First-principles data

At the DFT (PBE) level, orthorhombic Al$_3$N$_2$P in Imm2 shows a bulk modulus B of 139 GPa. According to PET-OMAD-S (machine-learned potential), rock salt indium(III) arsenide in Fm-3m has a bulk modulus B of 69 GPa. Experiment gives InAs (Fm-3m) a bulk modulus of 40.6 GPa (6-coordinate, high-pressure phase). At the DFT (PBEsol) level, L12 Pt$_3$In in Pm-3m shows a bulk modulus B of 230 GPa. According to revPBE, L12 Fe$_3$Pt in Pm-3m has a bulk modulus B of 177 GPa.